Calculated properties

When orthorhombic Pb₂HgSeTe₂ (Imm2, #44) is calculated with PET-MAD-S 1.6 (machine-learned potential), the energy of formation is -0.4 eV/atom.
When tetragonal WCoNi₂ (I4/mmm, #139) is calculated with DFT-HSE06, the mean Fermi velocity is 4.500 10⁵ m/s.
We ran rVV10 on orthorhombic C₄H₃IN₂ (Pnma, #62) (remark: doubtful: the cells may differ in a second way, such as a distortion that only some of them made, so their differences needn't come from the stated change) and found that its calculated band gap is 2.6 eV.
We ran DSH on triclinic Mg₂As₂O₇ (P1̄, #2) (cell parameters taken from Mg₂V₂O₇) and found that its calculated band gap is 6.9 eV.